[DFT-HSE06] WPdNi2Ge2 [P4mm, #99]: lowest optical phonon at the zone centre (negative if imaginary) = 91.29 cm⁻¹
[PET-OMat-S (machine-learned potential)] Mg2Gd3Cd [Cmmm, #65]: lowest optical phonon at the zone centre (negative if imaginary) = 33.66 cm⁻¹
[PET-OMat-S (machine-learned potential)] Ga6AlN2Sb5 [Cm, #8]: lowest optical phonon at the zone centre (negative if imaginary) = -92.92 cm⁻¹
[PET-OMat-S (machine-learned potential)] Ti5W4 [P-3m1, #164]: lowest optical phonon at the zone centre (negative if imaginary) = 63.34 cm⁻¹
[PET-OMAD-S (machine-learned potential)] CaMg2Ir [Cmcm, #63]: lowest optical phonon at the zone centre (negative if imaginary) = 51.56 cm⁻¹
[PET-OMat-S (machine-learned potential)] iron digermanide (FeGe2) [C2/m, #12]: lowest optical phonon at the zone centre (negative if imaginary) = 112.2 cm⁻¹
[PET-OMAD-S (machine-learned potential)] In2Sc3GaN6 [Pm, #6]: lowest optical phonon at the zone centre (negative if imaginary) = 87.76 cm⁻¹
[EAM (force field)] PtCo8 [I4/mmm]: lowest optical phonon at the zone centre (negative if imaginary) = 119.5 cm⁻¹
[PET-MAD-S 1.6 (machine-learned potential)] Na2TiF6 [P-31m]: lowest optical phonon at the zone centre (negative if imaginary) = 19.85 cm⁻¹
[PET-OMat-S (machine-learned potential)] LuNi2Si3 [I4/mmm]: lowest optical phonon at the zone centre (negative if imaginary) = 76.34 cm⁻¹
[MACE-MPA-0 (machine-learned potential)] strontium hafnium selenide (SrHfSe3) [Cmcm, #63]: lowest optical phonon at the zone centre (negative if imaginary) = -58.29 cm⁻¹
[DFT-HSE06] Au2NiSn [P4/nmm, #129] (remark: doubtful: it relaxed to a cell whose proportions differ from the given one's by over 8%): lowest optical phonon at the zone centre (negative if imaginary) = 29.49 cm⁻¹
[PBEsol+D3(BJ)] Ba2SbBr [R-3m, #166]: lowest optical phonon at the zone centre (negative if imaginary) = 85.13 cm⁻¹
[PET-OMAD-S (machine-learned potential)] PtPd4Cu3 [Pmmm]: lowest optical phonon at the zone centre (negative if imaginary) = 85.20 cm⁻¹
[EAM (force field)] Pd3Cu2 [R-3m]: lowest optical phonon at the zone centre (negative if imaginary) = 50.63 cm⁻¹
[SevenNet-0 (machine-learned potential)] KVCl6 [F-43m, #216]: lowest optical phonon at the zone centre (negative if imaginary) = 19.44 cm⁻¹
[DFT-PBEsol] CaNb2Se6 [C2/m]: lowest optical phonon at the zone centre (negative if imaginary) = 26.57 cm⁻¹
[PET-OMAD-S (machine-learned potential)] Ga8B4AsPSb10 [Cm]: lowest optical phonon at the zone centre (negative if imaginary) = 29.12 cm⁻¹
[DFT-PBEsol] Nb4InSnC2 [P-6m2, #187]: lowest optical phonon at the zone centre (negative if imaginary) = 71.56 cm⁻¹
[rVV10] gray As [R-3m], +2% uniaxial strain along [1-100]: lowest optical phonon at the zone centre (negative if imaginary) = 164.9 cm⁻¹
[DFT-PBEsol] K2LaNb5O15 [P4/mbm, #127], -3.6% biaxial strain in the (001) plane: lowest optical phonon at the zone centre (negative if imaginary) = -249.0 cm⁻¹, mean electronic relative permittivity = 6.033, long-wavelength refractive index (mean over directions) = 2.456, birefringence (extraordinary less ordinary index) = 0.100
[MACE-MPA-0 (machine-learned potential)] Sc3ZnS [Cmcm, #63]: lowest optical phonon at the zone centre (negative if imaginary) = 71.78 cm⁻¹
[r²SCAN+D3(BJ)] CClN [Pmmn, #59]: lowest optical phonon at the zone centre (negative if imaginary) = 70.41 cm⁻¹
[DFT-HSE06] Ir6Pt [C2/m, #12]: lowest optical phonon at the zone centre (negative if imaginary) = 126.6 cm⁻¹
[DFT-PBEsol] nickeline (NiAs) [P63/mmc], +1.5% biaxial strain in the (10-10) plane: lowest optical phonon at the zone centre (negative if imaginary) = 112.1 cm⁻¹
[PET-MAD-S 1.6 (machine-learned potential)] Ga4AlSb2As3 [Imm2, #44]: lowest optical phonon at the zone centre (negative if imaginary) = 51.85 cm⁻¹
[SG4] SrLa2SnO6 [R-3, #148]: lowest optical phonon at the zone centre (negative if imaginary) = 114.8 cm⁻¹, mean electronic relative permittivity = 4.320, long-wavelength refractive index (mean over directions) = 2.079, birefringence (extraordinary less ordinary index) = -0.079
[DFT-PBEsol] HfZrS2Te2, nanosheet, +1% uniaxial strain in its plane, at right angles to a shortest lattice vector: lowest optical phonon at the zone centre (negative if imaginary) = 61.33 cm⁻¹
[PET-MAD-S 1.6+D3(BJ) (machine-learned potential)] RaSrSTe [R3m, #160]: lowest optical phonon at the zone centre (negative if imaginary) = 62.28 cm⁻¹
[DFT-PBEsol] NiGe2SeTe2 [I4/mmm, #139] (remark: not the ground state; doubtful): lowest optical phonon at the zone centre (negative if imaginary) = -93.31 cm⁻¹
[PET-OMat-S (machine-learned potential)] Ni5Cu3In4 [P3m1, #156]: lowest optical phonon at the zone centre (negative if imaginary) = 27.09 cm⁻¹
[SevenNet-0 (machine-learned potential)] Ti3Pd2NiGa2Al [Amm2, #38] (remark: doubtful: it relaxed to a cell whose proportions differ from the given one's by over 8%): lowest optical phonon at the zone centre (negative if imaginary) = 74.03 cm⁻¹